Crystal	Symmetry	System	Functional	Remark	Electron affinity [eV]
trigonal MgInVCl6	P312	(11-20) face, t_film = 12.6 Å	DFT (r2SCAN)	-	5.77
monoclinic Pb4SSeTe2	Cm	(010) face, t_film = 8.8 Å	DFT-PBEsol	-	3.80
trigonal SrZn2F6	P-31m	(11-20) face, t_film = 8.0 Å	optB88-vdW	-	3.76
SnI2O6F2	-	O-site Cl (ClO) (site 1 of 3) in a sheet, 1 out of 18	WC	doubtful	5.53
rhombohedral Na2ZrCl6	R-3	2D form, 4-layer stack	rVV10	-	4.52
MgCN2	R-3m	(11-20) surface, 9.8 Å film	MGGAC	-	1.27
Ag2Cu3F8	C2/m	(110) surface, 10.2 Å film	DFT (r2SCAN)	-	5.54
rhombohedral Pb3Sn2S2Se3	R3m	(11-20) face, t_film = 8.4 Å	hybrid DFT (HSE06)	doubtful: the cells may differ in a second way, such as a distortion that only some of them made, so their differences needn't come from the stated change	3.23
monoclinic SnPtS2Se2	Cm	2D form, 1 ML	HISS	doubtful	4.30
tetragonal Mg2AgGaSe4	I-42m	(100) face, t_film = 14.9 Å	DFT-PBEsol	-	4.93
monoclinic Li4SeO5	C2/c	(001) face, t_film = 7.8 Å	DFT-PBEsol	-	2.70
SiTe2	-	2D form	DFT-PBEsol	-	3.88